Computed values

When gaseous RuI(CO)2 (name: dicarbonyliodoruthenium) is calculated with CCSD(T)//ωB97X-D3(BJ) (remark: not checked against measurements), the vertical IE is 8.81 eV, the adiabatic ionization energy (AIE) is 8.30 eV and the adiabatic EA is 2.98 eV. When gaseous Zr(OtBu)4 (name: tetrakis(tert-butoxo)zirconium) is calculated with ωB97M-V//ωB97X-D3(BJ) (remark: not checked against measurements), the vertical IE is 9.26 eV and the adiabatic ionization energy (AIE) is 8.50 eV. When gaseous Pt(CO)2(PH3) (name: dicarbonyl(phosphine)platinum) is calculated with PBE0-D3(BJ)//ωB97X-D3(BJ) (remark: not checked against measurements), the vertical IE is 8.45 eV, the adiabatic ionization energy (AIE) is 7.70 eV, the vertical EA is 0.63 eV, the adiabatic EA is 0.86 eV and the negative-ion vertical detachment energy is 0.93 eV. When gaseous H2S (name: hydrogen sulfide) is calculated with PBE0-D3(BJ)//ωB97X-D3(BJ), the vertical IE is 10.34 eV. When gaseous MoCl5(NHMe2) (name: pentachloro(dimethylamine)molybdenum) is calculated with B2GP-PLYP-D3(BJ)//ωB97X-D3(BJ) (remark: not checked against measurements), the vertical IE is 8.18 eV, the vertical EA is 3.26 eV, the adiabatic EA is 3.66 eV and the negative-ion vertical detachment energy is 3.79 eV. When gaseous SbF4 (name: antimony tetrafluoride) is calculated with ωB97M-V//ωB97X-D3(BJ) (remark: not checked against measurements), the vertical IE is 11.47 eV, the adiabatic ionization energy (AIE) is 9.97 eV, the vertical EA is 3.69 eV, the adiabatic EA is 4.68 eV and the negative-ion vertical detachment energy is 5.37 eV. We ran PBE0-D3(BJ)//ωB97X-D3(BJ) on gaseous GeS2 (name: germanium disulfide) and found that its vertical IE is 9.91 eV. When gaseous SH(NMe2) (name: (dimethylamido)hydridosulfur) is calculated with PBE0-D3(BJ)//ωB97X-D3(BJ) (remark: not checked against measurements), the vertical IE is 8.97 eV, the adiabatic ionization energy (AIE) is 7.64 eV, the electron affinity (adiabatic, anion in loosely held pieces) is 0.20 eV and the VDE (fragmented anion, loosely held together) is 2.65 eV. When gaseous BHF2 (name: difluoroborane) is calculated with B2GP-PLYP-D3(BJ)//ωB97X-D3(BJ), the vertical IE is 14.29 eV. We ran r2SCAN-D4//ωB97X-D3(BJ) on gaseous Ru(chd) (name: (1,3-cyclohexadiene)ruthenium) (remark: not checked against measurements) and found that its vertical IE is 6.15 eV, its adiabatic ionization energy (AIE) is 6.05 eV, its vertical EA is 0.45 eV, its adiabatic EA is 0.50 eV and its negative-ion vertical detachment energy is 0.48 eV. We ran B2GP-PLYP-D3(BJ)//ωB97X-D3(BJ) on gaseous TiClBr2 (name: dibromochlorotitanium) and found that its vertical IE is 8.61 eV. We ran ωB97M-V//ωB97X-D3(BJ) on gaseous SO2(OH) (name: hydroxodioxosulfur) (remark: not checked against measurements) and found that its vertical IE is 10.87 eV, its adiabatic ionization energy (AIE) is 9.54 eV, its vertical EA is 2.39 eV, its adiabatic EA is 3.29 eV and its negative-ion vertical detachment energy is 3.89 eV.